* CaPbTi2O6 (Amm2): MACE-MPA-0 (machine-learned potential) relative energy vs. the I4mm polymorph -20.77 meV/atom
* SnP (P-6m2): PET-OMAD-S (machine-learned potential) relative energy vs. the I4mm polymorph 164.4 meV/atom